First-principles data

| crystal | symmetry | case | functional | bulk elastic modulus [GPa] |
|---|---|---|---|---|
| WNb | #65 | lattice fixed to that of WMo | MACE-MPA-0 (machine-learned potential) | 458 |